Simulation summary

| crystal | symmetry | system | method | remark | result |
|---|---|---|---|---|---|
| OH adsorbed on bare TiN(111), ending in Ti | - | coverage 1.08 per nm², intact | RPBE | the slab's magnetism is unchecked; at best metastable, as a reacted form is lower in r2SCAN+rVV10 | shortest bond from adsorbate O to surface Ti 2.17 angstrom |
| Si27C18O45H54 supercell representing low-k OSG (SiCOH) with 2 terminal methyls per 3 Si | - | reaction Si-CH3 + H2S → Si-SH + CH4 of one molecule with one Si-CH3 bond, attack on Si bonded to 3 O and 1 C, cleaving one typical 1.83 Å bond to C that carries 3 H and 1 Si, at 109°, 110° and 113° to that bond | rev-vdW-DF2 on r2SCAN+rVV10 geometries | the same calculation in r2SCAN+rVV10 missed its lab check on reaction energies; the glass is a bond-switching model | reaction energy ΔE (from the isolated molecule and bare glass, byproduct released as gas, negative if favorable) -0.63 eV |
| a-SiO2 with a free-OH surface coverage of 1.4 groups/nm² | - | etch step (*O)3Si(OH) + HF(g) + HF(g) → (*O)2SiF(OH) + *OH + HF(g) (HF breaking the Si-O back bond, with a second HF as the proton's relay), surface Si with pre-reaction bonds to O of 1.62, 1.64, 1.64 and 1.66 Å, of which the 1.66 Å one breaks, lateral cell area 1.45 nm² | r2SCAN+rVV10 | one patch of a glass that a learned potential made; one site of one small amorphous model; other bonds change too; the surface is metastable, as it has a lower form | outward dipole moment of the cell at the TS relative to the unreacted surface -0.34 e Å; highest occupied orbital energy ε_HOMO of the slab relative to E_vac (post-step, any volatile product removed) -7.68 eV; E_LUMO − E_vac of the slab (after the step, any gaseous product desorbed) -1.68 eV; Δμ_⊥ per cell (outward positive, post-step minus pre-step surface, any gas product gone) 0.25 e Å |
| tetragonal (P42/nmc) Hf0.5Zr0.5O2 with Se on 3.12% of the anion sites | - | σ = 0, single SQS configuration, Hf16Zr16O62Se2 | LDA | not checked against measurements; the tetragonal cell is distorted, and is tetragonal only on average | mean high-frequency relative permittivity 5.61 |
| baddeleyite-type HfO2 | - | silicon–oxygen defect pair (Si_Hf–O_i), charge +1, spin 1/2, about C1 symmetry, nucleus: O with 4 Hf at 2.12 to 2.24 Å, 3.58 Å from the atom with the most spin | HSE06 | - | site-projected net spin of p character (PAW sphere) 0.015 electrons |
| a-In-Zn-O (cation ratio In:Zn = 1:3) | - | O atom (bonded to 1 In and 3 Zn at 1.91 to 2.11 Å), defect-free, melt-quenched sample 4 | r2SCAN with semicore states | such values missed their lab check; a learned potential made the glass | ¹⁷O C_Q -1.19 MHz |
| Si(001)-2×1 with all other surface sites capped by H | - | band of the Ge-Cl stretch of Cl bonded to Ge (one mode per cell) at the reacting site after the step SiH3Cl(g) → SiH3* + Cl* (at neighbouring atoms of two dimers in one row (bare Ge and bare Ge)), slab model with a cell area of 2.4 nm² | r2SCAN+rVV10 | the product may have lower forms | vibrational frequency in the harmonic approximation 373 cm⁻¹; harmonic frequency with H replaced by D 372 cm⁻¹ |
| the gas-phase reaction GeMe → Ge + Me | - | - | a collision-limit estimate on ωB97M(2)//PBE0-D3(BJ) | not checked against measurements | log10(k∞,max/s⁻¹) at 200 °C -12.3; log10(k∞,max/s⁻¹) at 300 °C -7.4; log10(k∞,max/s⁻¹) at 400 °C -3.9 |
| (001)-(2×1) surface of Si0.75Ge0.25, hydrogen-terminated away from the reaction site | - | reaction SiHCl3(g) → SiHCl2* + Cl* (dissociative adsorption) at the two atoms of one dimer (bare Si and bare Si), 2.41 nm² simulation cell | r2SCAN+rVV10 | one random arrangement of the alloy | bond distance of the new Si-Si bond in the product state 2.33 angstrom; bond distance of the new Cl-Si bond in the product state 2.08 angstrom |
| elementary step Mo(NH3)F2* → Mo(NH3)F* + F* on β-Mo2N(001) (Mo/N termination) | - | - | optB88-vdW//rev-vdW-DF2 | the same calculation in rev-vdW-DF2 missed its lab check | activation energy (E_a) relative to the adsorbed reactant state 0.83 eV |
| dipolar dissociation (DD) channel e⁻ + SbH2F → F⁻ + [SbH2]⁺ + e⁻ (gas phase) | - | - | CCSD(T)//ωB97X-D3(BJ) | not checked against measurements | 0 K thermochemical threshold energy 9.62 eV |
| CH2CCH(a) → CH2C(a) + CH(a) on the (110) face of CsCl-prototype RuSi terminated by both Ru and Si | - | - | rev-vdW-DF2 | not checked against measurements | energy of reaction with all species adsorbed separately 0.01 eV |
| one tantalum atom on an unsupported 1T-phase TiS2 monolayer with one sulfur vacancy on the upper side | - | - | rev-vdW-DF2 on r2SCAN+rVV10 geometries | not checked against measurements; the atom pulls one of the sheet's from its place; assumes that the spin changes freely | energy barrier for passing through the monolayer from its lowest-energy site 1.63 eV |
| gas-phase reaction PCl5 → PCl4 + Cl | - | - | ωB97M(2)//PBE0-D3(BJ) | - | bond dissociation enthalpy at 298 K 234.8 kJ mol⁻¹ |
| reaction intermediate of AlCl3 + AlI3 → AlCl2I + AlClI2 (ligand exchange, gas phase) | - | singlet spin state, old bonds retained alongside the new | PW6B95-D3(BJ)//ωB97X-D3(BJ) | not checked against measurements | relative enthalpy at 298 K (vs. separated reactants) -119.2 kJ mol⁻¹ |
| the reaction OOH* → O2* + H* on Cu(111) | - | - | rev-vdW-DF2 | - | O–H distance in the transition state, breaking bond 1.63 angstrom; rigid-slab imaginary frequency at the first-order saddle point, given as a positive number 688 cm⁻¹; transition-state net Bader charge of the adsorbate -0.91 e; E_ZPE(TS) − E_ZPE(IS) -0.18 eV |
| CO2 adsorbed on bare bixbyite In2O3(111) | - | coverage 0.56 per nm², intact | rev-vdW-DF2//r2SCAN+rVV10 | - | ΔE_ads (negative means binding) -0.50 eV |
| amorphous MgAl2O4 | - | reaction Al-O + H2O → Al-OH + H-O of one molecule with one Al-O bond, at one 1.91 Å bond picked as typical, with the attacked Al bonded to 6 O, and the leaving O to 3 Al and 1 Mg at angles of 91°, 95° and 166° to the bond, with the molecule beside it, before it reacts | r2SCAN+rVV10 | a learned potential made the glass; other bonds change too | Bader atomic charge Q of the attacked aluminum centre 2.51 e; AIM charge on the departing oxygen atom -1.68 e; atoms-in-molecules (AIM) net charge of the molecule's oxygen -1.43 e; Bader charge of the transferred hydrogen 0.65 e |
| amorphous InGaZnO4 of low density (5.53 g/cm³) | - | O atom (bonded to 2 In, 1 Ga and 1 Zn; 3.21 Å from the defect) at an O vacancy (charge 0; the missing O was bonded to 1 In, 1 Ga and 2 Zn; nearest metals In at 1.9 Å, Zn at 2.0 Å, Zn at 2.2 Å, Ga at 2.3 Å and Zn at 3.6 Å) | r2SCAN | such values missed their lab check; a learned potential made the glass | ¹⁷O C_Q 4.49 MHz; EFG tensor asymmetry 0.55 |
| amorphous Ga2O3 | - | Ga atom (bonded to 5 O; to 4 O without the defect; 2.57 Å from the defect) at interstitial H (charge -1; as H on metal; nearest metals Ga at 1.6 Å, Ga at 2.5 Å, Ga at 2.6 Å, Ga at 2.8 Å and Ga at 3.7 Å) | r2SCAN | such values missed their lab check; a learned potential made the glass; usually not the lowest form at this charge; includes a lasting rearrangement of the glass | ⁷¹Ga quadrupolar coupling constant C_Q 12.8 MHz; EFG tensor asymmetry 0.19 |
| transformation of H2O plus Ge(GeH3)3(SiH2OH) into SiH2(OH)2 plus GeH(GeH3)3 under aqueous conditions | - | non-ionized species at 1 mol·L⁻¹ in pure water, solvent not modeled explicitly | ωB97M-V/C-PCM//B3LYP-D4 | checked against only a few measurements | Gibbs free energy change for the reaction at 25 °C -93.9 kJ mol⁻¹ |
| the reaction Al(N(CH3)2)F2* → Al(N(CH3)2)F* + F* on Al-terminated Al3Ti(110) | - | - | harmonic transition-state theory on r2SCAN+rVV10//rev-vdW-DF2 | the same calculation in rev-vdW-DF2 missed its lab check on barriers | log10 of the forward rate constant in s⁻¹ at 200 °C 5.6; log10 of the forward rate constant in s⁻¹ at 300 °C 6.9; log10 of the forward rate constant in s⁻¹ at 400 °C 7.9; log10 of the backward rate constant in site⁻¹ s⁻¹ at 300 °C and unit coverages 11.3; log10 γ at 300 °C, γ = reaction probability per gas-surface collision 0.0 |
| Ru_Si at the (131) twin boundary in C54 TiSi2 | - | areal solute density 1/0.73 nm⁻², indices referred to a cell with a < b < c | PBEsol | not checked against measurements | solute-induced change in the work of separation per solute atom in the Rice-Wang model, lowest-energy site on either fracture surface (negative = embrittling) 0.35 eV |
| In3AlAs4 | P-43m | substitutional molybdenum impurity at the indium site (Mo_In), ordered alloy, chemical potentials referenced to the elemental phases | HSE06 | a hybrid suits this metal reservoir poorly; not checked against measurements | defect formation energy E^f for a mid-gap Fermi level 2.10 eV; equilibrium charge state for a mid-gap Fermi level 1 e; ΔE_f(q = +1) with the Fermi energy at the VBM 1.58 eV; ΔE_f(q = 0) with the Fermi energy at the VBM 2.41 eV |
| bare NiAl(110) | - | O atom (bonded to C, and to Al of the surface; one of 2 alike) of intact adsorbed Cr(CO)6, coverage 1.08 per nm² | RPBE ΔSCF on r2SCAN+rVV10 geometries | its lab check passed, but had no case like this; at best metastable, as a reacted form is lower | BE(O 1s) relative to the Fermi edge with single-line experimental calibration 531.62 eV |
| AlEt3 adsorbed on fluorinated α-Al2O3(0001), with 15.3 bridging F per nm² | - | coverage 0.73 per nm², intact | r2SCAN+rVV10 | - | shortest nonbonded Al···F distance between adsorbate Al and surface F 3.34 angstrom |
| gas-phase reaction HfI4 + SiH3OH → Hf(OSiH3)I3 + HI | - | second reactant: a molecular model of a lone silanol, in its smallest model; surface modeled: silica | transition-state theory with Eckart tunneling on r2SCAN-D4//ωB97X-D3(BJ) | not checked against measurements | log10 of the bimolecular rate constant in cm³/(molecule·s) at 100 °C (high-pressure limit) -13.8; log10 of the bimolecular rate constant in cm³/(molecule·s) at 200 °C (high-pressure limit) -13.9; log10 of the bimolecular rate constant in cm³/(molecule·s) at 300 °C (high-pressure limit) -13.9; log10 of the bimolecular rate constant in cm³/(molecule·s) at 400 °C (high-pressure limit) -13.9 |
| the aqueous reaction HF + Ti(OH)2(OOH)(NHTi(OH)3) → TiF(OH)2(OOH) + Ti(OH)3(NH2) | - | undissociated molecules at 1 mol/L in pure water, no explicit solvent | PBE0-D3(BJ)/SMD//B3LYP-D4 | checked against only a few measurements; the continuum hydrates HF too weakly | Gibbs free energy change for the reaction at 25 °C -86.2 kJ mol⁻¹ |
| CsCl-type LaAg | Pm-3m | cell and coordinates from the r²SCAN meta-GGA | LAK | the lattice has imaginary phonons at 295 K in one or more functionals | resistivity–mean free path product, constant-λ approximation 11.8 ×10⁻¹⁶ Ω m² |
| amorphous indium gallium zinc oxide with an atomic ratio of In:Ga:Zn = 1:1:2 | - | Zn atom (neighbours O at 2.03, 2.08, 2.18 and 2.20 Å; H at 1.68 Å; nearest metal Zn at 2.94 Å; 1.68 Å from the defect) at interstitial H (charge -1; as H on metal; nearest metals Zn at 1.7 Å, In at 2.1 Å, Zn at 2.3 Å, Ga at 2.6 Å and In at 3.2 Å) | r2SCAN | such values missed their lab check; a learned potential made the glass; usually not the lowest form at this charge | C_Q (e²qQ/h) of ⁶⁷Zn 5.6 MHz; EFG tensor asymmetry 0.53 |
| clean (110) facet of W | - | tetrakis(dimethylamido)zirconium adsorbed on a full inhibitor layer of bis(dimethylamino)dimethylsilane (bound by SiMe2(NMe2)2 → SiC4H12N* + C2H6N*; 1.3 per nm²), less one molecule per cell,, 1.48 nm² periodic slab model | r2SCAN+rVV10 | its electronic state is in doubt | shortest distance from the molecule's Zr to the surface's W 3.20 angstrom; shortest distance from the molecule's N to the surface's W 2.23 angstrom; vertical position of the precursor's Zr atom relative to the topmost non-hydrogen atom of the unperturbed layer, positive above -0.7 angstrom; net Bader charge of the adsorbed molecule -0.26 e |
| Si–N bond cleavage by F⁻ in the silicon nitride cluster model Si(NH2)2F-NHSiH3 in aqueous solution | - | explicit solvation by 6 further H2O, 1 mol dm⁻³ etchant, by an associative mechanism | r2SCAN-D4/SMD//B3LYP-D4 | this method missed its lab check; probably overstates the barrier, as another protonated group would leave first; ωB97M-V's Si-N barriers are far below those from measured etch rates | Gibbs free energy barrier at 25 °C (largest rise from the reactants or any preceding minimum) 56.7 kJ mol⁻¹; log₁₀(k_TST/s⁻¹) per bond (25 °C, [etchant] = 1 M) 2.9 |